Simulation summary

Task: estimate the r²SCAN+rVV10 result for Ba2SrAlO (P4/mmm).
Answer: net magnetization 0.00 μB per atom

Q: What does r²SCAN+rVV10 give for Tl2TeOF4 (Cmcm, orthorhombic)?
A: The average Bader volume of Tl is 27.4 Å3, the average Bader volume of Te is 17.2 Å3, the average Bader volume of O is 15.4 Å3 and the average Bader volume of F is 14.6 Å3.

Q: What does r²SCAN give for ZrPtSb (Pnma)?
A: The first-neighbor distance r(Pt–Sb) is 2.66 Å and the first-neighbor distance r(Zr–Pt) is 2.90 Å.

Task: estimate the r²SCAN+rVV10 result for Lu(ClO4)3·3H2O (P-1, triclinic).
Answer: conduction-band density-of-states effective mass 0.63 m_e, effective density of states for electrons at room temperature 1.3e+19 cm⁻³, energy distance from the lowest conduction band to the next 0.27 eV, DOS effective mass m*_DOS (holes) 18 m_e, effective valence band density of states (300 K) 2e+21 cm⁻³ and valence-band separation Ev1 − Ev2 0.00 eV